Simulation summary

crystal; symmetry; case; theory; remark; result
Al2GeMgO6; No. 148; -; DFT (LDA); -; electron effective mass 0.43 electron masses
BiInO3; No. 54; -; DD-r2SCANH; -; calculated band gap 3.09 eV
Au12In3Sn; No. 123; -; DFT (PBEsol); without LO-TO splitting; highest zone-center phonon 138 cm⁻¹
CaCl3Li; No. 36; [001]–[010] shear strain: +3.38%; rev-vdW-DF2; -; "energy relative to the unstrained cell 1.125 meV/atom; shear stress 0.478 GPa"
MgSe4Zn3; No. 12; -; PET-MAD-S 1.6 (machine-learned potential); -; formation energy -0.76 eV per atom
Co4FePd2Pt3; No. 25; under 5 GPa pressure; DFT (PBEsol); -; magnetic moment 1.19 μB per atom
IrAg2Cu2Al5; Cm; -; DFT (LDA); doubtful: it includes the strain energy of another functional's geometry; formation energy -0.30 eV per atom
CuGaSe4Sn; No. 82; (001) biaxial strain, ε = +2%; hybrid DFT (HSE06); -; volume 25.9 Å³ per atom
BaSr2CaHf2Ti2O12; R3m; -; DFT (PBEsol); -; formation energy -3.35 eV per atom
Cd4S3Se; Pm; +4.5% shear strain between [100] and [001]; hybrid DFT (HSE06); -; electron effective mass 0.15 electron masses
CaGaPd; No. 14; (100) biaxial strain, ε = +1%; DFT (r2SCAN); -; "density of states within about 0.4 eV of the Fermi level 0.384 states/eV per atom; energy relative to the unstrained cell 1.009 meV/atom; mean in-plane stress, positive in tension 0.751 GPa"
stannite Cu2ZnGeS4; I-42m; +4.5% shear strain between [001] and [100]; PBEsol+D3(BJ); -; "energy relative to the unstrained cell 5.546 meV/atom; shear stress 2.220 GPa"
C3H7NO2; No. 2; -; rVV10; doubtful: two programs disagree under rVV10; hole mass (harmonic mean over directions) 7.609 m_e
F6HgMo; No. 194; -; TM; doubtful: it includes the strain energy of another functional's geometry; formation energy -2.10 eV per atom
Si5CSn4; R3m; -0.5% biaxial strain in the (11-20) plane; DFT (PBEsol); -; "density of states within about 0.2 eV of the Fermi level 0.098 states/eV per atom; energy relative to the unstrained cell 0.574 meV/atom; mean in-plane stress, positive in tension -0.752 GPa"
Pt2Si2TiZr; No. 160; -; LAK; -; calculated smallest direct gap 1.702 eV
Cr2Hf2N7Ti3; No. 160; -; BEEF-vdW; -; magnetic moment 0.30 μB per atom
AsAuO6Sr2; No. 12; (010) biaxial strain, ε = -0.75%; DFT (r2SCAN); doubtful; electron effective mass 3.36 electron masses
Co5Mn4; No. 139; +3.6% uniaxial deformation along [100]; DFT (PBEsol); -; calculated band gap 0.00 eV
Sr3Fe2O4F2; I4/mmm; -; DFT (PBEsol); -; volume 13.4 Å³ per atom
BrCdClFK; No. 1; -; AM05; -; electron effective mass 0.47 electron masses
Mo6Ti7; No. 166; (0001) biaxial strain, ε = -0.75%; DFT (PBEsol); -; volume 16.2 Å³ per atom
BiO6Sr2Ta; No. 225; -; hybrid DFT (HSE06); doubtful: it includes the strain energy of another functional's geometry; formation energy -2.50 eV per atom
Mo3NbSe2Te6; No. 156; -; r2SCAN+rVV10; -; formation energy -0.46 eV per atom